Simulation summary

With DFT (r2SCAN), we obtain for the point defect V(W)^× (site 2 of 2) in W3Ta2C5 [Amm2, no. 38] (30-atom host supercell) a mean outward shift of the defect site's first shell of neighbours of 0.148 Å and a largest shift of a host atom of 0.199 Å.
With DFT (r2SCAN), we obtain for the point defect V(C)^× in ZrHf4CN4 [I4mm, no. 107] (50-atom host supercell) a mean outward shift of the defect site's first shell of neighbours of 0.065 Å and a largest shift of a host atom of 0.117 Å.
With DFT-PBEsol, we obtain for a neutral Sb vacancy in FePd5Sb [P4/mmm] (28-atom cell) a mean outward shift of the defect site's first shell of neighbours of -0.119 Å and a largest shift of a host atom of 0.142 Å.
With r²SCAN+D3(BJ), we obtain for the point defect V(S)^× (site 2 of 6) in W3NbS6Te2 [Cm, no. 8] (24-atom host supercell) a mean outward shift of the defect site's first shell of neighbours of -0.057 Å and a largest shift of a host atom of 0.103 Å.
Calculations on the point defect V(Ge)^× in Ni5GeSi [P4/mmm, no. 123] (28-atom host supercell) with DFT (r2SCAN) yield a mean outward shift of the defect site's first shell of neighbours of -0.034 Å and a largest shift of a host atom of 0.041 Å.
With DFT (r2SCAN), we obtain for the point defect V(S)^× (site 3 of 6) in ZnCd2S3 [Cm, no. 8] (36-atom host supercell) a mean outward shift of the defect site's first shell of neighbours of -0.036 Å and a largest shift of a host atom of 0.693 Å.
With DFT (r2SCAN), we obtain for the point defect Al(Ag)^× (5-fold site) in Al4Ag3AuSr2 [P-4m2, no. 115] (30-atom host supercell) a mean outward shift of the defect site's first shell of neighbours of -0.010 Å and a largest shift of a host atom of 0.144 Å.
Calculations on the point defect V(Ti)^× (next to 5 Ge, 2 Nb, 5 Si and 2 Ti) in NbTi3Ge5Si3 [P2, no. 3] (36-atom host supercell) with DFT (r2SCAN) yield a mean outward shift of the defect site's first shell of neighbours of -0.024 Å and a largest shift of a host atom of 0.178 Å.
With DFT (r2SCAN), we obtain for the point defect V(Zr)^× (site 2 of 3) in Zr5Sc3N8 [R-3m, no. 166] (32-atom host supercell) a mean outward shift of the defect site's first shell of neighbours of 0.117 Å and a largest shift of a host atom of 0.123 Å.
Calculations on the point defect V(Se)^× in HfSe [P6_3/mmc, no. 194] (36-atom host supercell) with DFT (r2SCAN) yield a mean outward shift of the defect site's first shell of neighbours of -0.060 Å and a largest shift of a host atom of 0.113 Å.
Calculations on the point defect V(Ir)^× (next to 2 Co, 8 Ir and 2 Ni) in NiCoIr6 [C2/m, no. 12] (32-atom host supercell) with DFT-PBEsol yield a mean outward shift of the defect site's first shell of neighbours of -0.036 Å and a largest shift of a host atom of 0.062 Å.
With DFT (r2SCAN), we obtain for a neutral La vacancy (12-fold site) in La2Pd5Ge2 [P4/mmm] (36-atom cell) a mean outward shift of the defect site's first shell of neighbours of -0.116 Å and a largest shift of a host atom of 0.168 Å.
Calculations on a neutral Se-on-Te antisite (site 1 of 2) in Fr3TeSe [P3] (30-atom cell) with DFT (r2SCAN) yield a mean outward shift of the defect site's first shell of neighbours of -0.103 Å and a largest shift of a host atom of 0.121 Å.
With DFT (r2SCAN), we obtain for the point defect V(Li)^× (4-fold site) in Li2S [Pnma, no. 62] (48-atom host supercell) a mean outward shift of the defect site's first shell of neighbours of 0.073 Å and a largest shift of a host atom of 0.303 Å.
Calculations on the point defect V(Ba)^× in SnTiBa2O6 [Fm-3m, no. 225] (30-atom host supercell) with DFT-PBEsol yield a mean outward shift of the defect site's first shell of neighbours of 0.046 Å and a largest shift of a host atom of 0.089 Å.
Calculations on a neutral Se vacancy (site 1 of 3) in Mo3VSe3Te5 [P3m1] (36-atom cell) with rVV10 yield a mean outward shift of the defect site's first shell of neighbours of 0.550 Å and a largest shift of a host atom of 1.879 Å.
With DFT (r2SCAN), we obtain for a neutral Cd-on-Zn antisite (next to 2 S and 2 Se) in Cd3Zn3S4Se2 [P-4m2] (24-atom cell) a mean outward shift of the defect site's first shell of neighbours of 0.157 Å and a largest shift of a host atom of 0.161 Å.
With DFT (r2SCAN), we obtain for the point defect V(Mg)^× (site 3 of 3) in Cu6Mg6Ca [C2/m, no. 12] (26-atom host supercell) a mean outward shift of the defect site's first shell of neighbours of -0.053 Å and a largest shift of a host atom of 0.451 Å.
With DFT (r2SCAN), we obtain for a neutral Mg-on-Sc antisite (site 2 of 2) in MgSc4Ag5 [P4/mmm] (40-atom cell) a mean outward shift of the defect site's first shell of neighbours of 0.000 Å and a largest shift of a host atom of 0.058 Å.
Calculations on a neutral Ga vacancy (7-fold site) in Ba4Ga2O [P21/m] (28-atom cell) with DFT (r2SCAN) yield a mean outward shift of the defect site's first shell of neighbours of 0.216 Å and a largest shift of a host atom of 0.328 Å.
With hybrid DFT (HSE06), we obtain for a neutral Te-on-Se antisite in Rb3NbSe3Te [R3m] (32-atom cell) a mean outward shift of the defect site's first shell of neighbours of 0.074 Å and a largest shift of a host atom of 0.260 Å.
Calculations on the point defect V(Pd)^× in PdNb3 [Pm-3n, no. 223] (32-atom host supercell) with DFT (r2SCAN) yield a mean outward shift of the defect site's first shell of neighbours of -0.045 Å and a largest shift of a host atom of 0.054 Å.
Calculations on the point defect Ir(K)^× in IrK2F6 [P-3m1, no. 164] (27-atom host supercell) with DFT (r2SCAN) yield a mean outward shift of the defect site's first shell of neighbours of -0.149 Å and a largest shift of a host atom of 1.093 Å.
Calculations on the point defect v(Cs)^× in VNaCs2I6 [P-3m1, no. 164] (30-atom host supercell) with DFT (r2SCAN) yield a mean outward shift of the defect site's first shell of neighbours of 0.033 Å and a largest shift of a host atom of 0.061 Å.